Computed values

HfS2Se2V [P-3m1, trigonal] was studied in rev-vdW-DF2, where its crystallographic density Dx equals 5.936 g/cc, its average distance from each atom to its closest neighbor equals 2.522 Å, its lattice parameter a equals 3.508 Å, its cell length c equals 11.85 Å and its ⟨dNN⟩ (Hf site, 6-fold coordination) equals 2.523 Å.
Within DFT (r2SCAN), La2Pt4Si3Ta [P-4m2, tetragonal] is found to have a crystallographic density Dx of 11.58 g/cc, an average distance from each atom to its closest neighbor of 2.650 Å, a lattice parameter a of 4.317 Å, a cell length c of 10.19 Å and a ⟨dNN⟩ (La site, 16-fold coordination) of 3.314 Å.
Within DFT (r2SCAN), Ti4CoGa3 [P4/mmm] is found to have a crystallographic density Dx of 6.455 g/cc, an average distance from each atom to its closest neighbor of 2.702 Å, a lattice parameter a of 2.786 Å, a cell length c of 15.23 Å and a ⟨dNN⟩ (Ga site, 14-fold coordination) of 2.946 Å.
Ru6SiSb [P4/mmm] was studied in DFT-PBEsol, where its crystallographic density Dx equals 11.19 g/cc, its average distance from each atom to its closest neighbor equals 2.621 Å, its lattice parameter a equals 3.927 Å, its cell length c equals 7.279 Å and its ⟨dNN⟩ (Ru site, 12-fold coordination) equals 2.712 Å.
Mg3YLu2Pd2Au [Amm2] was studied in DFT (r2SCAN), where its crystallographic density Dx equals 8.000 g/cc, its average distance from each atom to its closest neighbor equals 2.833 Å, its lattice parameter a equals 4.023 Å, its cell length b equals 12.94 Å, its cell length c equals 7.350 Å and its ⟨dNN⟩ (Pd site, 9-fold coordination) equals 2.947 Å.
Within DFT (r2SCAN), ZrTiPd2Si2 [I-4] is found to have a crystallographic density Dx of 6.207 g/cc, an average distance from each atom to its closest neighbor of 2.577 Å, a lattice parameter a of 5.885 Å and a cell length c of 12.61 Å.
AgCo [R-3m, rhombohedral] (ferromagnetic (10-11) sheets with alternating magnetization) was studied in DFT-PBEsol, where its crystallographic density Dx equals 10.14 g/cc and its average distance from each atom to its closest neighbor equals 2.626 Å.
Pb4SSeTe2 [Imm2, orthorhombic] was studied in hybrid DFT (HSE06), where its crystallographic density Dx equals 7.842 g/cc, its average distance from each atom to its closest neighbor equals 3.007 Å, its lattice parameter a equals 6.322 Å, its cell length b equals 6.331 Å and its cell length c equals 25.29 Å.
Within hybrid DFT (HSE06), Na2LiBi3ZrS8 [C2/m] is found to have a crystallographic density Dx of 4.730 g/cc, an average distance from each atom to its closest neighbor of 2.708 Å, a lattice parameter a of 13.71 Å, a cell length b of 7.949 Å, a cell length c of 8.045 Å and a conventional unit cell angle β of 124.6 degrees.
Within DFT-PBEsol, CdPb4S6Sn [P2/m, monoclinic] is found to have a crystallographic density Dx of 7.130 g/cc, an average distance from each atom to its closest neighbor of 2.848 Å, a lattice parameter a of 7.094 Å, a cell length b of 4.096 Å, a cell length c of 10.04 Å and a conventional unit cell angle β of 90.11 degrees.
Within DFT (r2SCAN), Cu3Ni [Pmm2, orthorhombic] is found to have a crystallographic density Dx of 9.255 g/cc, an average distance from each atom to its closest neighbor of 2.487 Å, a lattice parameter a of 2.514 Å, a cell length b of 4.119 Å, a cell length c of 4.320 Å and a ⟨dNN⟩ (Ni site, 12-fold coordination) of 2.508 Å.
In experiments on ZrSiO4 (zircon, metamict), the density is 4.598 g/cm³ (single crystal, 298 K, metamict (radiation-damaged), bulk density). Within DFT (r2SCAN), ZrSiO4 (zirconium orthosilicate) [Cmmm, orthorhombic] is found to have a crystallographic density Dx of 4.929 g/cc, an average distance from each atom to its closest neighbor of 1.848 Å, a lattice parameter a of 6.354 Å, a cell length b of 6.556 Å, a cell length c of 2.965 Å and a ⟨dNN⟩ (Zr site, 6-fold coordination) of 2.075 Å.